Computed values

When the La-Hf-Zr compound LaHf$_2$Zr (space group #25) is calculated with DFT (PBEsol), the formation energy from the elements is 0.2 eV/atom.